Calculated properties

We ran DFT (r2SCAN) on PbMgZn2Te4 (R3m) and found that its average volume per atom is 31.9 Å³ per atom.
When Li5Pd2Ga (P-4m2) is calculated with DFT-PBEsol, the average volume per atom is 14.0 Å³ per atom.
We ran hybrid DFT (HSE06) on SrBr2 (Pnma) and found that its calculated bandgap energy is 5.59 eV.
When AgBiSbAs5P8 (Pnma) is calculated with DFT (LDA), the volumetric mass density is 4.70 g/cm³.